Simulation summary

## HfTiSbAs (space group P-6m2)
r²SCAN results
nearest neighbours (Ti–As): 2.56 Å
nearest neighbours (Hf–As): 2.65 Å
nearest neighbours (Ti–Sb): 2.84 Å
nearest neighbours (Hf–Sb): 2.91 Å

## Y8CN3S4 (space group R-3m)
r²SCAN results
states at the Fermi level per eV per atom of its element (Y 4d): 0.49
states at the Fermi level per eV per atom of its element (C 2p): 0.088
states at the Fermi level per eV per atom of its element (N 2p): 0.059
states at the Fermi level per eV per atom of its element (S 3p): 0.065